Calculations on aqueous acid attack by H3O⁺ on cluster-modeled ZrO2 (Zr(OH)2F-OZr(OH)3) with hydrolytic Zr-O bond rupture (3 extra explicit H2O, [etchant] = 1 M, hydrolysis pathway) with ωB97M-V/C-PCM//B3LYP-D4 (remark: this method missed its lab check; the change with temperature is unreliable; the metal has fewer neighbors than in many solids, so may react far more easily than its film; the metal may hold too few waters; ωB97M-V's barriers on metals are below measured ones; forms with a further bridge, which can be much lower, were left out) yield a lg(k/s⁻¹) per bond from Eyring theory at 80 °C and c(etchant) = 1 mol/L of 2.5 and a lg(k/s⁻¹) per bond from Eyring theory at 160 °C and c(etchant) = 1 mol/L of 4.2.

With HSE06 ΔSCF on r2SCAN+rVV10 geometries, we obtain for a C atom (in C6H15HfN2; bonded to H, N, C and Hf) of the adsorbed product of the step O-Hf(NEtMe)3* → O-Hf(NEtMe)(NMeCHMe)* + HNEtMe (earlier: Hf(NEtMe)4 binds at O-H and loses NEtMe as HNEtMe) on hydroxylated monoclinic HfO2 (-111) facet with 2.3 terminal OH and 2.3 μ-OH groups per nm² (adsorbed at a surface density of 0.76 × 10¹⁴ per cm²) (remark: not checked against measurements; the product may have lower forms) an EB(C 1s) − EB(C 1s of C bonded to 2 H, N and C in gas-phase Hf(NEtMe)4) of -2.11 eV.

With DFT-PBEsol, we obtain for SrHfO3 perovskite (1 Al replacing Hf, 1 H interstitial, 8-f.u. cell) (lowest-energy configuration found, zero stress, space group P1, pseudocubic axes a ≤ b ≤ c, single-domain response at 0 K and constant strain) (remark: the same calculation in r2SCAN+rVV10 missed its lab check; the cell is polar, so this may be a frozen ferroelectric's response) a directionally averaged static relative permittivity εr of 32.3, a static dielectric tensor component εaa of 30.7, a static relative permittivity along the b axis of 32.3 and a static k value in the c direction of 33.9.

With CCSD(T)//ωB97X-D3(BJ), we obtain for the electron-induced heterolytic cleavage NH3 → NH2⁺ + H⁻ in the gas phase (remark: not checked against measurements) a minimum energy thermochemically required for the reaction at 0 K of 14.94 eV.

With r2SCAN+rVV10, we obtain for an S atom at an interstitial site inside a suspended 1T-HfS2 monolayer (remark: the same atoms are lower as another defect; depends on the cell's size; not checked against measurements) a binding energy of the free neutral atom to the sheet (positive if bound) of -0.87 eV.

Calculations on one Au atom on a suspended 1H-MoS2 monolayer having a single upper-face S vacancy, with 4% biaxial tensile strain (deposited from above, final relaxed position, 80 atoms in the periodic sheet) with HSE06+rVV10 on r2SCAN+rVV10 geometries yield a highest occupied level relative to vacuum on the atom side of -5.77 eV and a LUMO energy relative to the vacuum level on the atom's side of -4.98 eV.

Calculations on interstitial Ru in CaF2 (Fm-3m) with r2SCAN with HSE06 band edges (remark: a lower state may be missing; less sure for a partly filled d or f shell; an unsure finite-size correction; the host's gap may be too narrow) yield a triple donor level (+3/+2) above Ev of 3.04 eV, a triple donor level (+3/+2) below Ec of 6.40 eV, a double donor level (+2/+1) above Ev of 4.04 eV and a double donor level (+2/+1) below Ec of 5.41 eV.

With transition-state theory on r2SCAN+rVV10, we obtain for the reaction O-Hf(NEtMe)3* + H2O → O-Hf(NEtMe)2(OH)* + HNEtMe (co-reactant's ligand exchange; following O-H* + Hf(NEtMe)4 → O-Hf(NEtMe)3* + HNEtMe; the grafted Hf is bonded to one O and one OH of the surface) on amorphous Ta2O5 surface bearing 4.7 OH groups per nm² (lateral cell area of 1.27 nm²) (remark: this method missed its lab check on barriers; a barrierless path may exist; a higher saddle may lie on the way; one patch of a glass that a learned potential made) a log10 of the gas-surface reaction rate in s⁻¹ per free site at a reactant gas pressure of 1 Torr and 200 °C of 3.6, a log10 of the gas-surface reaction rate in s⁻¹ per free site at a reactant gas pressure of 1 Torr and 300 °C of 3.2, a log10 of the gas-surface reaction rate in s⁻¹ per free site at a reactant gas pressure of 1 Torr and 400 °C of 3.0, a lg(k/s⁻¹), adsorbed state → TS, at 100 °C of 3.9, a lg(k/s⁻¹), adsorbed state → TS, at 200 °C of 5.7 and a lg(k/s⁻¹), adsorbed state → TS, at 300 °C of 6.8.

With LAK on r2SCAN geometries, we obtain for an H atom (of a hydroxyl; nearest O at 0.968 and 2.64 Å; its O has Ga at 2.03 Å (which has 5 O), In at 2.26 Å (6 O), Zn at 2.38 Å (5 O)) at interstitial H (charge +1; as a hydroxyl; nearest metals Ga at 2.5 Å, Zn at 2.7 Å, Zn at 2.7 Å, In at 2.8 Å and Zn at 2.8 Å) in amorphous phase of InGaZnO4 (3 K/ps quench) (remark: such values missed their lab check, which had only other elements; a learned potential made the glass) a ²H quadrupole coupling constant C_Q of 0.300 MHz and a quadrupole asymmetry parameter η of 0.03.

With ωB97M-V/SMD//B3LYP-D4, we obtain for the second transition state in the aqueous cleavage of the Si-Si bond of Si(SiH3)F2-SiH3 (a cluster model of silicon) by water (helped by HF) (3 further explicit waters, etchant at 1 mol/L, associative path; at this point: Si-Si breaks) a Wiberg bond index of the Si–Si bond to the leaving group of 0.15, a q_IAO(central Si) of 1.57 e and an IAO charge q(Si) of the leaving atom of -0.26 e.

Calculations on the P6₃mc phase of GaN with 1.39% of its gallium atoms replaced by zinc (6.1×10²⁰ cm⁻³) (periodic dopants in charge state q = 0, undoped lattice parameters from r2SCAN, w/o SOC) with TASK on r2SCAN geometries (remark: the same calculation in HSE06 missed its lab check) yield a shift of the absorption edge to higher energy of 0.072 eV.

Calculations on SiF adlayer on Si-terminated Mo3Si(110) (lateral cell area: 1.35 nm²) with optB88-vdW//rev-vdW-DF2 (remark: not checked against measurements; at best metastable in rev-vdW-DF2; a forced packing, past saturation) yield a ΔEf per adsorbate at θ = 14.0 nm⁻² (ref. HF(g), SiH4(g), H2(g)) of -0.95 eV.

Calculations on a complex of interstitial H and interstitial H in beta-Si3N4 (charge -1, spin 1/2, about Cs symmetry, nucleus: N with 3 Si at 1.70 to 1.74 Å, 1.74 Å from the atom with the most spin) with DFT-HSE06 (remark: this charge is never the stable one) yield a ¹⁴N isotropic hyperfine coupling constant of 63.9 MHz, a ¹⁴N dipolar HFCC A_dip (A∥ = A_iso + 2A_dip) of 3.07 MHz, an e²Qq/h (¹⁴N) of -1.86 MHz, a η of 0.15, a net unpaired spin inside the atomic Voronoi polyhedron of 0.089 electrons and a local s-channel spin population (PAW-sphere projection) of 0.019 electrons.

Calculations on the CF3CHO/Rh(211) adsorption system with detailed balance with unit sticking on rev-vdW-DF2 (remark: this method missed its lab check on binding energies) yield a log10 of the rate constant for desorption in s⁻¹ at 200 °C of 1.6, a log10 of the rate constant for desorption in s⁻¹ at 300 °C of 4.4 and a log10 of the rate constant for desorption in s⁻¹ at 400 °C of 6.3.

Calculations on planar-constrained hexagonal h-AlN with 8.33% of the cations replaced by Zn and 8.33% by Si (epitaxially strained to the (0001) plane of the wurtzite phase at +1% biaxial strain, single Al40Zn4Si4N48 SQS) with r2SCAN+rVV10 (remark: not checked against measurements) yield an a lattice parameter of 3.132 Å and a unit-cell dimension along the c axis of 4.404 Å.

Calculations on a free pair of neutral silicon and bismuth atoms (lowest state identified, atoms colliding head-on, vs. initial relative kinetic energy) with scalar-relativistic ωB97M-V (remark: not checked against measurements) yield a distance of closest approach at 300 eV of 0.841 Å, a distance of closest approach at 1000 eV of 0.596 Å and a distance of closest approach at 3000 eV of 0.4137 Å.